DFT results

Crystal	Symmetry	Functional	Magnetic moment per atom [Bohr magnetons per atom]
B1 Ca2 Cr2 O7	P-42₁m	r²SCAN	0.42
Al1 Ni1 O4 Sr1	C2	PBE+U	0.00